{"formula": "bare Cu(111) vs. a-SiO2 (4.1 OH/nm²)", "case": "initial uptake of bis(cyclopentadienyl)cobalt after the inhibitor butanethiol (100 Pa; a full layer wherever it stays), p_precursor = 10 Pa", "xc": "transition-state theory on r2SCAN+rVV10 (no better than guessing on published processes)", "remark": "this method missed its lab check on sticking probabilities; first steps on ideal surfaces, not a film's selectivity; one patch of a glass that a learned potential made; the slab has a lower form; this approach missed its lab check on selectivity; uptake on Cu(111) is rough", "log10 of the uptake rate on Cu(111) over that on SiO2 (150 °C)": -35.4, "log10 of the uptake rate on Cu(111) over that on SiO2 (250 °C)": -28.8}